Simulation summary

wurtzite-type ZnO with cadmium substituted on 41.7% of the cation sites (no applied stress, one SQS realization with cell contents Zn28Cd20O48) was studied in HSE06 (remark: this method missed its lab check), where its calculated bandgap (counting any defect levels) equals 1.72 eV.